First-principles data

SnCN2H5I2Br (Pm) by LDA (remark: doubtful: the cell and its end members may not have kept one structure) => SnCN2H5I3–SnCN2H5Br3 mixing energy (Amm2 endmembers as reference) -2.899 meV per atom